optB88-vdW//rev-vdW-DF2 run on the reaction CHOH* → HCO* + H* on Co/Si-terminated CoSi(100) (remark: not checked against measurements) finished: reaction energy for separately adsorbed reactants and products = -0.45 eV
RPBE//rev-vdW-DF2 run on the reaction SiN(CH3)2* + H* → HN(CH3)2* + Si* on Si/Ti-terminated C54-TiSi2(131) (axes a < b < c) (remark: not checked against measurements) finished: reaction energy for separately adsorbed reactants and products = -0.39 eV
optB88-vdW//r2SCAN+rVV10 run on amorphous Si3N4 with 4.3 NH2 and 4.3 NH per nm², reaction N-H* + HfCp2Me2 → N-Hf(C5H5)2Me* + CH4 (HfCp2Me2 = bis(cyclopentadienyl)dimethylhafnium) at a full inhibitor layer of acetic acid (bound by AcOH + NH2* → C2H3O2* + NH3; 4.3 per nm²), 1.16 nm² cell (remark: not checked against measurements; its edge-sharing tetrahedra may be unusually reactive; one patch of a glass that a learned potential made; the slab has a lower form) finished: reaction energy to the adsorbed products, relative to the separated reactants = 0.58 eV, E(separated products) − E(separated reactants) = -0.60 eV
r2SCAN+rVV10 run on wurtzite CoO(0001) with 5.7 bridging OH per nm² (a model of cobalt's native oxide), reaction OH* + H2 → H* + H2O, 1.40 nm² cell (remark: not checked against measurements) finished: reaction energy to the adsorbed products, relative to the separated reactants = 0.04 eV, E(separated products) − E(separated reactants) = 1.33 eV, ΔE, separated reactants → separated products, annealed surface = 0.99 eV, gaseous product desorption energy = 1.29 eV
r2SCAN+rVV10//rev-vdW-DF2 run on the reaction CH3C(CH3)OH* → CH3C(CH3)O* + H* on Mo(110) (remark: not checked against measurements) finished: reaction energy for separately adsorbed reactants and products = -1.46 eV
r2SCAN on r2SCAN+rVV10 geometries run on HfSiO4 (amorphous), reaction Hf-O + H2 → Hf-H + H-O of one molecule with one Hf-O bond, lowest identified by screening such bonds (remark: the same calculation in r2SCAN+rVV10 missed its lab check on reaction energies; a learned potential made the glass; the search is unsure in glasses with a metal; the attacked bond doesn't fully break) finished: reaction energy relative to the gas-phase molecule and the pristine glass (negative = exothermic) = 0.28 eV
RPBE//r2SCAN+rVV10 run on bare Rh(111), reaction OH* → O* + H* (ligand's decomposition on a metal; following H2O → OH* + H), 0.99 nm² cell (remark: not checked against measurements; its electronic state is in doubt; r2SCAN+rVV10's magnetism here may be an artefact) finished: net energy change on reaction, ΔE = -0.20 eV
r2SCAN+rVV10//rev-vdW-DF2 run on loss of one H atom from adsorbed CH3N(CH)CH3 to the Al/Rh-terminated RhAl(110) surface, leaving CH3N(C)CH3* and H* (remark: not checked against measurements) finished: reaction energy for separately adsorbed reactants and products = -0.50 eV